Simulation summary

With r²SCAN, we obtain for PbSr2O3 (space group P-3m1) a crystallographic density D_x of 6.86 g/cm³, an E_hull (compound itself excluded from the hull) of 68 meV/atom and an E_coh per atom of 4.82 eV atom⁻¹.

Calculations on KCl3 (space group P-3c1) with r2SCAN+rVV10 yield a crystallographic density D_x of 2.31 g/cm³, an E_hull (compound itself excluded from the hull) of 17 meV/atom and an E_coh per atom of 2.48 eV atom⁻¹.

Calculations on AcCs5Te8 (space group I-4) with r2SCAN+rVV10 yield a crystallographic density D_x of 4.73 g/cm³, an E_hull (compound itself excluded from the hull) of 63 meV/atom and an E_coh per atom of 3.09 eV atom⁻¹.

Calculations on Cd5HgMg2Li2 (space group R-3m) with r²SCAN yield a crystallographic density D_x of 6.83 g/cm³, an E_hull (compound itself excluded from the hull) of 54 meV/atom, an E_coh per atom of 1.39 eV atom⁻¹ and a N(E_F) of 0.28 per eV per atom.

Calculations on AlMg2Si3 (space group P4/mmm) with r²SCAN yield a crystallographic density D_x of 2.69 g/cm³, an E_hull (compound itself excluded from the hull) of 318 meV/atom, an E_coh per atom of 3.29 eV atom⁻¹ and a N(E_F) of 0.37 per eV per atom.

With r2SCAN+rVV10, we obtain for LaLiPo2 (space group P-3m1) a crystallographic density D_x of 6.96 g/cm³ and an E_coh per atom of 3.99 eV atom⁻¹.

With PBEsol, we obtain for In3Hg (space group Pm-3m) a crystallographic density D_x of 9.15 g/cm³ and a N(E_F) of 0.42 per eV per atom.

Calculations on Fe4ScY (space group F-43m) with PBE yield a crystallographic density D_x of 6.59 g/cm³, an E_hull (compound itself excluded from the hull) of 14 meV/atom, an E_coh per atom of 4.82 eV atom⁻¹ and a N(E_F) of 0.95 per eV per atom.